Simulation summary

* W diffusion along the Σ5 (310)[001] symmetric tilt grain boundary in bcc Mo: PBEsol (remark: the same calculation in r2SCAN missed its lab check) relative energy of substitutional W, referenced to the most stable W state there 0.00 eV, energy of the W_Mo–v_Mo pair above the most favourable W configuration there 2.01 eV, E(W interstitial or interstitialcy) − E(most stable W state there) 2.00 eV
* monoclinic HfO2 [P21/c], Sr on Hf's site next to a vacancy of O, on the O site with 3 Hf neighbours at a mean 2.08 Å, net spin 0 μB at charge +2 and 1 μB at charge +1, in a metastable form at charge +2: HSE06 (remark: may be a broken-symmetry spin state; one charge is never the lowest (negative U); the host also self-traps holes; such energies were too low in their lab check) vertical absorption energy for exciting a valence band electron to the defect at charge +2 1.54 eV
* SiClCH2CHCH2* fragmentation step giving CH2CHCH2* + SiCl* on a CoSi2(110) slab with an Co/Si mixed termination: harmonic transition-state theory on rev-vdW-DF2 (remark: this method missed its lab check on barriers; the surface itself rearranges) base-10 logarithm of the forward reaction rate constant in s⁻¹ at 200 °C 1.9, base-10 logarithm of the forward reaction rate constant in s⁻¹ at 300 °C 3.9, base-10 logarithm of the forward reaction rate constant in s⁻¹ at 400 °C 5.3
* decomposition of adsorbed IrO(chd) to adsorbed IrO and adsorbed 1,3-cyclohexadiene on Ir(100), chd: 1,3-cyclohexadiene: harmonic transition-state theory on optB88-vdW//rev-vdW-DF2 (remark: the same calculation in rev-vdW-DF2 missed its lab check on barriers; the barrier may be far too high, as the path may not begin at the reactant's lowest pose; DFT didn't follow the whole path; the saddle is mainly another motion than the bond's breaking) base-10 logarithm of the forward reaction rate constant in s⁻¹ at 200 °C -2.3, base-10 logarithm of the forward reaction rate constant in s⁻¹ at 300 °C 0.3, base-10 logarithm of the forward reaction rate constant in s⁻¹ at 400 °C 2.1, log10 of the site-normalized backward rate constant in s⁻¹ at unit coverages, 300 °C -10.1
* bilayer of GaSe-type In2SSe (S-In-In-Se from the bottom) on InSe sliding from AbbA BaaB to AbbA CbbC stacking, sites lettered from the bottom, anions in capitals, strained to a common lattice: optB86b-vdW (remark: not checked against measurements; sensitive to the choice of valence shells) interlayer binding energy (in AbbA CbbC stacking) 19.03 meV/Å², sliding barrier out of AbbA CbbC stacking 24.01 meV per unit cell, sliding barrier per area (out of AbbA CbbC stacking) 1.749 meV/Å², energy barrier to sliding out of AbbA BaaB stacking 17.14 meV per unit cell, peak interlayer shear stress (out of AbbA CbbC stacking) 384 MPa
* HfSiO4 [I41/amd], B on Si's site next to Y on Hf's site, charge 0, Cs symmetry, local vibrational mode: the highest of 3: r2SCAN (remark: its lab check passed, but had no case like this) harmonic wavenumber 1220 1/cm, harmonic vibrational frequency with the defect's ¹¹B replaced by ¹⁰B 1258 1/cm
* SiO2/Si3N4, Si atom (bonded to 4 N at 1.66 to 1.85 Å; 2.8 Å from the defect's centre; 4.5 Å into the amorphous Si3N4 from the other interface) at a Si dangling bond (backed by three N) with Sb in place of the Si (charge +1; spin moment 1 μB; 6.7 Å into the amorphous Si3N4 from the interface) in a stack: r2SCAN ΔSCF on HSE06 geometries (remark: atoms' shifts narrowly missed their lab check; one small model of the interface; the mean of any spin-split line; the frozen core made Si's shifts 12% too large in test molecules) EB − ⟨EB⟩ for Si 2p (average taken inside the amorphous Si3N4 without the defect) 0.32 eV
* SiGe (F-43m) with Mn on 3.12% of the Si sites (7.3×10²⁰ cm⁻³), ordered alloy, periodic array of neutral dopants, at the undoped r2SCAN lattice, no spin-orbit coupling: r2SCAN (remark: not checked against measurements; its carriers are neither clearly free nor bound) L-valley energy relative to the conduction band minimum in the undoped host 0.421 eV, L-valley energy relative to the conduction band edge (doped minus undoped) 0.026 eV
* Si(100)-(2×1):OH,H (1 OH + 1 H per dimer, all OH on one side of the row), reaction O-H* + O-InMe2* → (O)2InMe* + CH4 (later ligand exchange; following O-H* + InMe3 → O-InMe2* + CH4; the grafted In is bonded to one O and one OH of the surface), 1.18 nm² cell: RPBE//r2SCAN+rVV10 (remark: not checked against measurements) reaction energy to the separated products -0.30 eV, reaction energy to the adsorbed products, before desorption -0.25 eV, E_des of the gas-phase product -0.06 eV
* the gas-phase protolysis GeCl(NH2)3 + NH3 → Ge(NH2)4 + HCl: ωB97M-V//ωB97X-D3(BJ) transmission coefficient κ (Eckart tunneling, highest TS, 100 °C) 1, transmission coefficient κ (Eckart tunneling, highest TS, 200 °C) 1, transmission coefficient κ (Eckart tunneling, highest TS, 300 °C) 1, transmission coefficient κ (Eckart tunneling, highest TS, 400 °C) 1
* amorphous 3:1:2 indium-gallium-zinc oxide, O atom (bonded to 2 In and 2 Zn; 3.64 Å from the defect) at an O vacancy with one H 2.8 Å away (charge -1; as H on metal; the missing O was bonded to 1 In, 1 Ga and 2 Zn; the metals nearest to the vacant site are Ga at 1.5 Å, In at 1.8 Å, Zn at 2.7 Å, Zn at 2.9 Å and Zn at 3.0 Å): r2SCAN (remark: not checked against measurements; a learned potential made the glass; it may ionize in a larger cell; metals trap two of the electrons, and in HSE06 such forms are almost never as stable as charge +1; without the cell's charged background, about 0.2 eV higher per unit of positive charge; with the core hole its sign may differ) initial-state O 1s core-level shift (CLS) from the mean O binding energy in the defect-free film 0.39 eV, initial-state ΔBE(O 1s) vs. the same atom without the defect 0.03 eV
* tungstenite (tungsten disulfide) [P6_3/mmc], niobium substitutional on tungsten adjacent to a nitrogen substitutional on sulfur, 2H polytype, at the measured lattice, charge 0, Cs symmetry, local vibrational mode: the 3rd highest of 5: HSE06 harmonic wavenumber 590 1/cm
* non-crystalline Ga2O3, O atom (bonded to 3 Ga; 2.73 Å from the defect) at an O vacancy (charge 0; the missing O was bonded to 3 Ga; nearest metals Ga at 1.6 Å, Ga at 1.7 Å, Ga at 1.8 Å, Ga at 3.2 Å and Ga at 3.4 Å): LAK on r2SCAN geometries (remark: such values missed their lab check; a learned potential made the glass) C_Q (e²qQ/h) of ¹⁷O 5.21 MHz
* pristine GaN(10-10), C atom (bonded to H, N and C; one of 2 alike) of intact adsorbed pyridine, coverage 1.01 per nm²: HSE06 ΔSCF on r2SCAN+rVV10 geometries (remark: its lab check passed, but had no case like this; less sure, as electrons probably drifted into a level that the hole pulls down) EB(C 1s) (adsorbate-free surface E_vac = 0, calibrated to one experimental line) 291.50 eV
* α-cristobalite SiO2(101) with 4.9 single silanols per nm², band of the symmetric C-H stretch of CH3 bonded to Hf (one mode per cell) at the reacting site after the step O-H* + Hf(MeCp)2Me(OMe) → O-Hf(MeCp)2Me* + MeOH, 1.6 nm² cell: r2SCAN+rVV10 (remark: the product may have lower forms) mean length of the bonds involved in the stretch 1.097 Å, Cartesian force constant of the bonded pair projected onto the bond axis 29.3 eV/Å²
* zincblende Si0.5Ge0.5, interstitial zinc, an ordered alloy, charge +1, spin 1/2, about Td symmetry, nucleus: Ge with 4 Si at 2.40 to 2.47 Å and 1 Zn at 2.83 Å, 2.83 Å from the atom with the most spin, mean of 6 alike: r2SCAN on HSE06 geometries (remark: the isotropic part lacks core polarization) isotropic ⁷³Ge hyperfine constant -12.8 MHz, ⁷³Ge axial hyperfine parameter b (defined by A∥ = a + 2b) -0.27 MHz